First-principles data

Q: What does HSE06 ΔSCF on r²SCAN geometries give for an O atom (of a hydroxyl; neighbours Zn at 1.91 Å (which has 4 O), Zn at 1.96 Å (4 O); H at 0.984 Å; 0.98 Å from the defect) at interstitial H (charge +1; as a hydroxyl; nearest metals Zn at 2.3 Å, Zn at 2.4 Å, Ga at 2.5 Å, Zn at 2.8 Å and Zn at 3.0 Å) in amorphous gallium zinc oxide with an atomic Ga:Zn ratio of 1:2 (remark: a learned potential made the glass; without the cell's charged background, about 0.2 eV higher per unit of positive charge)?
A: The ΔE_B(O 1s) with respect to the pristine-film O average is 0.57 eV.

Q: What does LAK on r²SCAN geometries give for an In atom (with a share of the trapped electrons; neighbours O at 2.19, 2.21, 2.22, 2.49 and 2.55 Å; nearest metal In at 2.81 Å; 3.54 Å from the defect) at interstitial H (charge -1; as a hydroxyl; nearest metals Zn at 2.4 Å, In at 2.6 Å, In at 2.9 Å, In at 3.0 Å and In at 3.0 Å) in amorphous indium zinc oxide with an atomic In:Zn ratio of 5:1 (remark: such values missed their lab check, which had only other elements; a learned potential made the glass; the structure isn't a minimum in HSE06; it may ionize in a larger cell; metals trap two of the electrons, and in HSE06 such forms are almost never as stable as charge +1; includes a lasting rearrangement of the glass)?
A: The ¹¹⁵In quadrupolar coupling constant C_Q is -304 MHz and the quadrupole asymmetry parameter η is 0.42.